Computed values

Within rev-vdW-DF2, a 2D sheet of CuBr2 (C2/m) (3-layer-thick film) is found to have a calculated band gap of 0.00 eV. zinc-blende SnC (F-43m) was studied in r2SCAN, where its calculated band gap equals 0.98 eV. Within PBEsol, the BaZn2AlSn(1 0 0) surface (I4mm) (thickness t = 9.2 Å) is found to have a calculated band gap of 0.00 eV. A (10-10)-cut slab of Zr2CoGa3 (thickness ≈ 9 Å, indices referred to the ordered cell, Sn substituted for the outermost Ga) was studied in LDA, where its calculated band gap equals 0.00 eV. the Ti6NO2(11-20) surface (P-31m) (thickness t = 10.2 Å) was studied in MGGAC, where its calculated band gap equals 0.00 eV. Within HSE06, the RuRhCoAl3(11-20) surface (P3m1) (thickness t = 4.1 Å) is found to have a calculated band gap of 0.00 eV. Within N12-SX, CoTeBr (C2/m) is found to have a calculated band gap of 1.38 eV. A (100)-cut slab of Pd4AgSn (thickness ≈ 8 Å, indices referred to the ordered cell, Ni substituted for the outermost Pd) was studied in TM, where its calculated band gap equals 0.00 eV. Cs3TeO4F (P-43m) was studied in GW (G0W0@r2SCAN), where its calculated band gap equals 6.46 eV. the WTiSi2C4(11-20) surface (P3m1) (thickness t = 7.9 Å) was studied in HSE06, where its calculated band gap equals 0.00 eV. Within PBEsol, the (110) surface of SnPtO4 (I41md) (6.9 Å film) is found to have a calculated band gap of 0.15 eV. Within vdW-DF3-opt2, In2AlSb3 (Imm2) (remark: doubtful: the gap is so narrow that the bands may be crossed or inverted) is found to have a calculated band gap of 0.05 eV. the Ni3Si(1 0 0) surface (I4/mmm) (thickness t = 3.5 Å) was studied in LDA, where its calculated band gap equals 0.00 eV. In experiments on bulk Ni3Si (Pm-3m), the band gap is 0 eV (metallic, no gap). Within HSE06+D3(BJ), a 2D sheet of NbWS2Se2 (C2/m) (2-layer-thick film) is found to have a calculated band gap of 0.00 eV. The (010) surface of Ti3Ir2NiInAl2 (Amm2) (12.5 Å film) was studied in HSE06, where its calculated band gap equals 0.00 eV. the KNa2CrO4(1 0 0) surface (I-42m) (thickness t = 14.4 Å) was studied in r2SCAN, where its calculated band gap equals 0.17 eV. Within HLE16, the KCuTe(11-20) surface (P-6m2) (thickness t = 11.0 Å) is found to have a calculated band gap of 2.35 eV. Within HSE06, a 2D sheet of CoTe (P4/nmm) (4-layer-thick film) is found to have a calculated band gap of 0.00 eV. Within HSE06, the Cs2TlMnCl6(1 1 0) surface (Fm-3m) (thickness t = 7.5 Å) is found to have a calculated band gap of 1.54 eV. Within HSE06, the Pt7Ga2Sn(1 0 0) surface (I4/mmm) (thickness t = 6.1 Å) is found to have a calculated band gap of 0.00 eV. LaGa4Al (Cmcm) was studied in HSE06, where its calculated band gap equals 0.00 eV. Ir2Cu3Al5 (C2/m) was studied in HSE06, where its calculated band gap equals 0.00 eV. Within HSE12, a (11-20)-cut slab of Pt2NiAg (ca. 8 Å thick, outermost silver exchanged for zinc) is found to have a calculated band gap of 0.00 eV. the Cs2PdAuO4(0 1 0) surface (Amm2) (thickness t = 5.2 Å) was studied in BLYP, where its calculated band gap equals 0.00 eV. Within HSE06, the Ta2S3(1 1 0) surface (P2_1/m) (thickness t = 8.6 Å) is found to have a calculated band gap of 0.57 eV. YNiAl2 (Cmmm) was studied in HSE06, where its calculated band gap equals 0.00 eV. Within DD-r2SCANH, ordered Na2Mg0.5Zn0.5Cl2Br2 (Immm) is found to have a calculated band gap of 6.49 eV. Within HSE06, the (11-20) surface of ThCd2 (P6/mmm) (12.5 Å film) is found to have a calculated band gap of 0.00 eV. The (001) surface of TiPd4Ni3Ge4 (P-42m) (12.8 Å film) was studied in r2SCAN, where its calculated band gap equals 0.00 eV. Within HLE16, the ScAl5N6(10-10) surface (P31m) (thickness t = 9.6 Å) is found to have a calculated band gap of 3.92 eV. Within HSE06, Ta2WCo9 (P-3m1) is found to have a calculated band gap of 0.00 eV. Within HSE06, the La5YSb6(0 1 0) surface (C2/m) (thickness t = 6.8 Å) is found to have a calculated band gap of 0.00 eV.